DFT results

monoclinic Li4H8O4IBr2Cl (Pm) was studied in MACE-MPA-0 (machine-learned potential), where its bulk modulus equals 23 GPa.

monoclinic Cd6Te5Se (Cm) was studied in Stillinger-Weber (force field), where its bulk modulus equals 44 GPa.

tetragonal Zr4CuHg (P4/mmm) was studied in PBE, where its bulk modulus equals 101 GPa.

Within PBEsol, Ti2HfCN2 (P-3m1) is found to have a bulk modulus of 267 GPa.